Sb2SeTe2, V_{Sb}× defect (next to 6 Te) in a sheet, 35-atom cell
functional: WC
remark: doubtful: the moment doesn't fit the electron count, so bands are partly filled on this k-mesh
net spin magnetic moment per cell: 0.787 Bohr magnetons
maximum site-projected spin moment: 0.157 Bohr magnetons

LiSbSn2O6 [R3], V_{Sn}× defect (site 1 of 2), 30-atom cell
functional: LDA
remark: doubtful
net spin magnetic moment per cell: 0.115 Bohr magnetons
maximum site-projected spin moment: 0.036 Bohr magnetons

MnNaAs [P4/nmm], Zn_{Mn} defect, 1 in 8
functional: PBE
net spin magnetic moment per cell: 5 Bohr magnetons
maximum site-projected spin moment: 3.554 Bohr magnetons

Ti2LaKO6 [P4/mmm], V_{Ti}× defect, 40-atom cell
functional: r2SCAN
net spin magnetic moment per cell: 4 Bohr magnetons
maximum site-projected spin moment: 0.576 Bohr magnetons

orthorhombic Ti2La2O7 [Cmc21], Nb_{Ti} defect (site 2 of 2), 1 in 8
functional: r2SCAN+D3(BJ)-ATM
net spin magnetic moment per cell: 0.975 Bohr magnetons
maximum site-projected spin moment: 0.174 Bohr magnetons

SiC [Imm2], neutral Si vacancy, under -3% of biaxial strain in the (110) plane, 32-atom cell
functional: WC
remark: doubtful
net spin magnetic moment per cell: 2 Bohr magnetons

PbCa3F8 [P4/mmm], Bi_{Pb} defect, 1 in 4
functional: HSE03
remark: doubtful
net spin magnetic moment per cell: 1 Bohr magnetons
maximum site-projected spin moment: 0.168 Bohr magnetons

HgLi2I4 [P-42m], V_{Hg}× defect, 28-atom cell
functional: PBE
net spin magnetic moment per cell: 2 Bohr magnetons
maximum site-projected spin moment: 0.303 Bohr magnetons

wurtzite AlP [P63mc], Al_{P}× defect, 36-atom cell
functional: LDA
remark: doubtful: the moment doesn't fit the electron count, so bands are partly filled on this k-mesh
net spin magnetic moment per cell: 0.500 Bohr magnetons
maximum site-projected spin moment: 0.187 Bohr magnetons

ScYB2O6 [R-3], V_{B}× defect, 40-atom cell
functional: r2SCAN+rVV10
net spin magnetic moment per cell: 3 Bohr magnetons
maximum site-projected spin moment: 0.552 Bohr magnetons

AlGaP2 [Pmn21], V_{Ga}× defect, 32-atom cell
functional: PBE
remark: doubtful: the moment doesn't fit the electron count, so bands are partly filled on this k-mesh
net spin magnetic moment per cell: 1.889 Bohr magnetons
maximum site-projected spin moment: 0.199 Bohr magnetons

AlScO3 [R3], Zr_{Sc} defect (site 2 of 2), 1 in 8
functional: r2SCAN
net spin magnetic moment per cell: 1 Bohr magnetons
maximum site-projected spin moment: 0.382 Bohr magnetons

Al2CS [R3m], V_{Al}× defect (3-fold site), 28-atom cell
functional: PBE+D3(BJ)
net spin magnetic moment per cell: 3 Bohr magnetons
maximum site-projected spin moment: 0.223 Bohr magnetons

TiSr2O4 [Fmmm], V_{Sr}× defect, under -2% of biaxial strain in the (110) plane (on the ordered crystal's own axes), 35-atom cell
functional: PBE
net spin magnetic moment per cell: 1.999 Bohr magnetons
maximum site-projected spin moment: 0.177 Bohr magnetons

ZrO2 [P42/nmc], neutral Li interstitial, 24-atom cell
functional: PBEsol
remark: doubtful: the moment doesn't fit the electron count, so bands are partly filled on this k-mesh
net spin magnetic moment per cell: 0.884 Bohr magnetons
maximum site-projected spin moment: 0.067 Bohr magnetons

Cs2SnI6 [Fm-3m], neutral Sn vacancy, 36-atom cell
functional: r2SCAN+D3(BJ)
net spin magnetic moment per cell: 4 Bohr magnetons
maximum site-projected spin moment: 0.571 Bohr magnetons